Simulation summary

formula	space group	case	experimental value	theory	remark	result
Mg2Cd2HgS5	P3m1	-	-	PET-OMat-S (machine-learned potential)	-	second-order elastic constant C<sub>44</sub> 16.96 GPa
Al<sub>2</sub>CoRu	P4/mmm, #123	-	-	MACE-MPA-0 (machine-learned potential)	-	G<sub>Hill</sub> 124.3 GPa; E<sub>VRH</sub> 307.3 GPa; second-order elastic constant C<sub>11</sub> 357.0 GPa; second-order elastic constant C<sub>12</sub> 100.5 GPa; second-order elastic constant C<sub>13</sub> 124.9 GPa; second-order elastic constant C<sub>33</sub> 330.8 GPa
CoNiO<sub>2</sub>	R-3m, #166	+1.2% equibiaxial strain in (11-20)	-	PBE	-	DOS within ~0.2 eV of E<sub>F</sub> 0.661 states/eV per atom; ⟨v<sub>F</sub>⟩ 1.256 10⁵ m/s; spin polarization near the Fermi level -99.90 %; maximum spin magnetic moment on a single atom 2.381 Bohr magnetons; strain energy 1.977 meV/atom; mean in-plane stress σ<sub>∥</sub> (positive = tensile) 3.084 GPa
NbO<sub>3</sub>Pb	I4/m, #87	-	-	r2SCAN	-	DOS within ~0.4 eV of E<sub>F</sub> 0.269 states/eV per atom
GaSb-I	-	(110) plane strained biaxially by +2.4%, remaining dimensions unchanged	-	LDA	-	strain energy 11.87 meV/atom; mean in-plane stress σ<sub>∥</sub> (positive = tensile) 2.852 GPa
F<sub>7</sub>Hg<sub>2</sub>NaNi	Imma, #74	-	-	PBE+U	-	magnetic moment per atom 0.00 Bohr magnetons per atom
CGePbSn	P3m1, #156	-	-	AM05	-	atomic volume 22.3 Å3/atom
PtNiSi	F-43m	-	-	PET-OMat-S (machine-learned potential)	without LO-TO splitting	highest optical phonon frequency at Γ 263 cm^-1
ClLuO	P4/nmm, #129	-	-	PBEsol	-	m<sub>e</sub>* 1.25 mₑ
As<sub>3</sub>Ga<sub>2</sub>In<sub>2</sub>N	Pm, #6	+0.5% equibiaxial strain in (100)	-	LDA	-	strain energy 0.505 meV/atom; mean in-plane stress σ<sub>∥</sub> (positive = tensile) 0.753 GPa
BiGe<sub>2</sub>LiP<sub>4</sub>	I-4, #82	-	-	PET-OMat-S (machine-learned potential)	-	E<sub>f</sub> -0.04 eV atom⁻¹
CoPb<sub>4</sub>Y<sub>2</sub>Zn<sub>4</sub>	Pmm2, #25	-	-	LDA	-	DOS within ~0.4 eV of E<sub>F</sub> 0.503 states/eV per atom
CGe<sub>3</sub>	P2/m, #10	-1.2% equibiaxial strain in (001)	-	PBE	-	calculated VBM–CBM gap 0.00 eV
MoS<sub>4</sub>W	-	two-dimensional (2D) nanosheet, isotropic in-plane strain of +1.5%	-	PBEsol	-	VBM depth below vacuum 5.84 eV
calcite-type BGaO<sub>3</sub>	-	-1.5% axial strain in the [1-100] direction	-	GLLB-SC	-	m<sub>e</sub>* 0.53 mₑ
Ge<sub>3</sub>Si	P-6m2, #187	-1% axial strain in the [0001] direction	-	PBEsol	-	cell parameter a 3.973 angstrom; unit-cell parameter c 12.88 angstrom; ρ 4.639 g/cc; mean nearest-neighbour distance 2.413 angstrom; shortest center-to-vertex distance in the Si coordination polyhedron 2.360 angstrom; largest Si–ligand distance in the first coordination shell 2.420 angstrom
zinc-blende ZnSe	F-43m	+3% biaxial strain in the (111) plane	unstrained ZnSe (F-43m): electronic permittivity = 5.7, refractive index = 2.43 (below the gap)	PBE	doubtful	ε<sub>∞</sub> (isotropic average) 7.630; directionally averaged long-wavelength refractive index 2.762
Nb2CGe MAX phase	P63/mmc	-	band gap = 0 eV (a metal, no gap)	r2SCAN	-	calculated VBM–CBM gap 0.00 eV
AsB<sub>3</sub>Ga<sub>3</sub>N<sub>5</sub>	P3m1, #156	(0001) plane strained biaxially by -2.4%, remaining dimensions unchanged	-	PBEsol	doubtful	DOS within ~0.4 eV of E<sub>F</sub> 0.113 states/eV per atom
Al<sub>2</sub>CrMn	Fm-3m, #225	at the lattice parameters of MnCrGa<sub>2</sub>	-	r²SCAN+rVV10	-	calculated VBM–CBM gap 0.00 eV
KNaTiF6	F-43m	-	-	rSCAN	doubtful: it includes the strain energy of another functional's geometry	E<sub>f</sub> -3.47 eV atom⁻¹
MoO<sub>6</sub>Te	Pmn2<sub>1</sub>, #31	-1.5% equibiaxial strain in (010)	-	rev-vdW-DF2	-	strain energy 4.498 meV/atom; mean in-plane stress σ<sub>∥</sub> (positive = tensile) -3.877 GPa
NbPt2Ta3	Pmc21	-	-	PBE	-	calculated VBM–CBM gap 0.00 eV
GeO<sub>7</sub>V<sub>4</sub>	P6<sub>3</sub>, #173	-	-	PBE+U	-	E<sub>f</sub> -2.24 eV atom⁻¹